First-principles data

[ωB97M-V//r²SCAN+rVV10] SiMe2(NMe2)2 adsorbed on bare wurtzite ZnO(10-10), adsorbed as the whole molecule, 0.75 per square nanometre (remark: not checked against measurements): adsorbate binding energy Eb (more negative = stronger binding) = -2.18 eV
[rev-vdW-DF2] atomic N adsorbed on bare Nb(110), coverage 0.81 per nm² (remark: the same calculation in r2SCAN+rVV10 missed its lab check): adsorbate binding energy Eb (more negative = stronger binding) = -7.77 eV, adsorption energy with respect to 1/2 N₂(g) = -2.61 eV
[r²SCAN+rVV10//rev-vdW-DF2] MoO2Br2 adsorbed on Si-terminated Mo3Si(110) precovered with 8.9 Si per nm², 1.35 nm² cell (remark: the same calculation in rev-vdW-DF2 missed its lab check on clean surfaces): adsorption energy ΔE_ads (exothermic negative) = -3.10 eV
[rev-vdW-DF2] Rh(C₂H₄)₂(acac) adsorbed on Rh(111) precovered with 15.9 Zn per nm², 1.57 nm² cell, acac: acetylacetonate (remark: this method missed its lab check on clean surfaces): adsorption energy ΔE_ads (exothermic negative) = -0.80 eV
[RPBE//rev-vdW-DF2] H₂ adsorbate on the Ir(111) slab with a pre-existing adlayer of 2.5 Cp rings/nm², 1.61 nm² surface supercell (remark: the same calculation in rev-vdW-DF2 missed its lab check on clean surfaces): adsorption energy ΔE_ads (exothermic negative) = 0.01 eV
[optB88-vdW//rev-vdW-DF2] AlCl2F adsorbed on Al-terminated NiAl(100) (remark: the same calculation in rev-vdW-DF2 missed its lab check): adsorption energy ΔE_ads (exothermic negative) = -2.82 eV, E_form using solid Al and HCl, HF and H₂ gases as references = -6.37 eV
[rev-vdW-DF2//r²SCAN+rVV10] OH adsorbed on β-Si3N4(10-10) with 4.5 NH2 and 4.5 NH per nm², coverage 0.76 per nm², intact (remark: not checked against measurements; at best metastable, as a reacted form is lower in r2SCAN+rVV10; a bond of the surface opens): adsorbate binding energy Eb (more negative = stronger binding) = -1.44 eV
[HSE06-D3//r²SCAN+rVV10] Ru(acac)3 adsorbed on Si0.5Ge0.5(100)-(2×1), with one H on each dimer atom, coverage 0.41 per nm², intact (remark: not checked against measurements; one random arrangement of the alloy): adsorbate binding energy Eb (more negative = stronger binding) = -0.88 eV
[vdW-DF2] SiH3(NMe2) adsorbed on Pt(111), with a quarter layer of O in fcc hollows (2×2), adsorbed as the whole molecule, 0.94 per square nanometre (remark: not checked against measurements; at best metastable, as a reacted form is lower in r2SCAN+rVV10): adsorbate binding energy Eb (more negative = stronger binding) = -0.73 eV
[RPBE-D3//r²SCAN+rVV10] SiMe3(NHSiMe3) adsorbed on fluorinated bixbyite In2O3(111), with 3.4 bridging F per nm², adsorbed as the whole molecule, 0.56 per square nanometre (remark: not checked against measurements): adsorbate binding energy Eb (more negative = stronger binding) = -0.78 eV
[rev-vdW-DF2] MoI4 adsorbed on Mo(110) precovered with 7.1 CH3 per nm², 1.12 nm² cell (remark: this method missed its lab check on clean surfaces; the layer rearranges into a higher form than its reference, and a lower one may exist; an adsorbed state may be short-lived): adsorption energy ΔE_ads (exothermic negative) = -1.26 eV
[optB88-vdW//rev-vdW-DF2] Si₂H₆ adsorbed on Co/Si-terminated CoSi(100) precovered with 0.6 iPr-dad per nm², 1.56 nm² cell, iPr-dad: 1,4-diisopropyl-1,4-diazabutadiene (remark: the same calculation in rev-vdW-DF2 missed its lab check on clean surfaces; it may split as it lands): adsorption energy ΔE_ads (exothermic negative) = -2.28 eV
[optB88-vdW//rev-vdW-DF2] NbI₅ on Si-terminated NbSi₂(10-12) with 9.8 H atoms per nm² preadsorbed, 1.53 nm² surface supercell (remark: the same calculation in rev-vdW-DF2 missed its lab check on clean surfaces; the surface itself rearranges; the layer rearranges into a higher form than its reference, and a lower one may exist): adsorption energy ΔE_ads (exothermic negative) = -2.31 eV
[rev-vdW-DF2//r²SCAN+rVV10] Cl₂ on a suspended single layer of WS₂, adsorbed as the whole molecule, 0.72 per square nanometre (remark: not checked against measurements): adsorbate binding energy Eb (more negative = stronger binding) = -0.27 eV
[optB88-vdW//rev-vdW-DF2] SiH₂Cl₂ on Si-terminated CoSi₂(111) with 9.0 Cl atoms per nm² preadsorbed, 1.12 nm² surface supercell (remark: the same calculation in rev-vdW-DF2 missed its lab check on clean surfaces; the surface itself rearranges; may include a further rebuilding of the surface): adsorption energy ΔE_ads (exothermic negative) = -0.38 eV, coverage-induced change in adsorption energy from the clean surface (positive if weaker) = 0.06 eV
[rev-vdW-DF2] SiFI₃(ads) on the mixed Si–Ti termination of C54-TiSi₂(131) (unit cell edges a < b < c) (remark: this method missed its lab check; an adsorbate has partly split; close to its periodic image, so may depend on the cell's size; some starts fell apart, so it may be short-lived): adsorption energy ΔE_ads (exothermic negative) = -2.65 eV, ΔE_form (ref. HF(g), SiH₄(g), HI(g), H₂(g)) = -5.81 eV
[RPBE-D3//r²SCAN+rVV10] acetic acid adsorbed on GaAs(100)-(2×2), ending in As dimers with one H each, coverage 0.78 per nm², intact (remark: not checked against measurements): adsorbate binding energy Eb (more negative = stronger binding) = -0.47 eV
[ωB97M-V//r²SCAN+rVV10] HNEt2 adsorbed on bare monoclinic HfO2(-111), adsorbed as the whole molecule, 0.76 per square nanometre: adsorbate binding energy Eb (more negative = stronger binding) = -1.75 eV
[rev-vdW-DF2//r²SCAN+rVV10] aniline adsorbed on fluorinated α-Al2O3(0001), with 5.1 terminal F and 5.1 bridging F per nm², adsorbed as the whole molecule, 0.73 per square nanometre (remark: not checked against measurements): adsorbate binding energy Eb (more negative = stronger binding) = -1.34 eV
[rev-vdW-DF2//r²SCAN+rVV10] CH₄ adsorbed on the α-quartz SiO₂(0001) surface bearing 9.7 F atoms per nm², adsorbed as the whole molecule, 0.70 per square nanometre (remark: not checked against measurements): adsorbate binding energy Eb (more negative = stronger binding) = -0.10 eV
[optB88-vdW//rev-vdW-DF2] TiF₄ on Al-terminated Al₃Ti(110) with 17.1 preadsorbed Al atoms per nm², 1.4 nm² surface supercell (remark: the same calculation in rev-vdW-DF2 missed its lab check on clean surfaces): adsorption energy ΔE_ads (exothermic negative) = -0.58 eV
[r²SCAN+rVV10//rev-vdW-DF2] Ru(cod)(CO)3 adsorbed on Ru(0001) precovered with 7.5 O per nm², 1.59 nm² cell, cod: 1,5-cyclooctadiene (remark: the same calculation in rev-vdW-DF2 missed its lab check on clean surfaces; a ligand is bound by another atom than usual): adsorption energy ΔE_ads (exothermic negative) = -3.57 eV, coverage-induced change in adsorption energy from the clean surface (positive if weaker) = 1.22 eV
[RPBE//rev-vdW-DF2] Ru(chd)(CO)3 adsorbed on Al/Ru-terminated RuAl(110), chd: 1,3-cyclohexadiene (remark: the same calculation in rev-vdW-DF2 missed its lab check): adsorption energy ΔE_ads (exothermic negative) = -1.34 eV, E_form using solid Ru and CH₄, H₂O and H₂ gases as references = 11.65 eV
[r²SCAN+rVV10] trisilylamine adsorbed on GaN(0001), with NH2 on three in four of the top Ga atoms and NH3 on the rest, adsorbed as the whole molecule, 0.95 per square nanometre (remark: not checked against measurements; the slab has an unscreened polarization field): adsorbate binding energy Eb (more negative = stronger binding) = -0.51 eV
[HSE06-D3//r²SCAN+rVV10] SiMe3(NHSiMe3) adsorbed on fluorinated rutile TiO2(110), with 5.2 terminal F and 5.2 bridging F per nm², adsorbed as the whole molecule, 0.87 per square nanometre (remark: not checked against measurements; its spin isn't that in which it was relaxed; the program warned about an electronic state; the gap nearly closes, so it's sensitive to the cell and method; depends on the slab's thickness; the surface is metastable, as it has a lower form; at best metastable, as a reacted form is lower in r2SCAN+rVV10): adsorbate binding energy Eb (more negative = stronger binding) = -0.70 eV
[HSE06-D3//r²SCAN+rVV10] O₃ on amorphous Ta₂O₅ with 4.7 OH/nm², adsorbed as the whole molecule, 0.79 per square nanometre (remark: not checked against measurements; the gap nearly closes, so it's sensitive to the cell and method; one small patch, and a learned potential made the glass; the surface is metastable, as it has a lower form): adsorbate binding energy Eb (more negative = stronger binding) = -0.33 eV
[r²SCAN+rVV10] BF₃ on 1 ML Cl-capped Si(111) (one Cl atop each top Si), adsorbed as the whole molecule, 0.87 per square nanometre (remark: not checked against measurements): adsorbate binding energy Eb (more negative = stronger binding) = -0.19 eV
[RPBE//rev-vdW-DF2] atomic I adsorbed on Si-terminated tetragonal MoSi₂(112) precovered with 6.5 I per nm², 1.24 nm² surface supercell (remark: the same calculation in rev-vdW-DF2 missed its lab check on clean surfaces; the surface itself rearranges; the layer rearranges into a higher form than its reference, and a lower one may exist; the layer has a lower arrangement that the search missed): adsorption energy ΔE_ads (exothermic negative) = -0.84 eV, coverage-induced change in adsorption energy from the clean surface (positive if weaker) = 1.49 eV
[rev-vdW-DF2] Pt(CH2CHCH2)2 adsorbed on Si-terminated PtSi(011) (axes b < a < c) precovered with 3.8 N(CH3)2 per nm², 1.58 nm² surface supercell (remark: this method missed its lab check on clean surfaces): adsorption energy ΔE_ads (exothermic negative) = -1.83 eV
[RPBE//rev-vdW-DF2] Si₂Cl₆ adsorbed at Ni/Si-terminated NiSi(111) with 1.3 nm⁻² of pre-adsorbed iPr-amd, 1.54 nm² cell, iPr-amd: N,N'-diisopropylacetamidinate (remark: the same calculation in rev-vdW-DF2 missed its lab check on clean surfaces): adsorption energy ΔE_ads (exothermic negative) = 0.29 eV
[ωB97M-V//r²SCAN+rVV10] MeOH adsorbed on Ge(111), with one Cl on each top Ge atom, coverage 0.80 per nm², intact (remark: not checked against measurements): adsorbate binding energy Eb (more negative = stronger binding) = -0.20 eV
[RPBE//rev-vdW-DF2] atomic Cl adsorbed on Ni-terminated δ-Ni2Si(100) (axes b < a < c) precovered with 5.7 Cl per nm², 1.05 nm² surface supercell (remark: the same calculation in rev-vdW-DF2 missed its lab check on clean surfaces): adsorption energy ΔE_ads (exothermic negative) = -2.62 eV, coverage-induced change in adsorption energy from the clean surface (positive if weaker) = 0.46 eV